DFT results

| Crystal | Symmetry | Theory | rms vibrational amplitude of calcium in the c direction at 298 K [Å] | Root mean square atomic displacement (Ca, ⊥ c, 298 K) [Å] | rms vibrational amplitude of aluminum in the c direction at 298 K [Å] | Root mean square atomic displacement (Al, ⊥ c, 298 K) [Å] | rms vibrational amplitude of germanium in the c direction at 298 K [Å] | Root mean square atomic displacement (Ge, ⊥ c, 298 K) [Å] |
|---|---|---|---|---|---|---|---|---|
| CaAlGeF | P4/nmm | DFT-r2SCAN | 0.114 | 0.100 | 0.117 | 0.084 | 0.099 | 0.093 |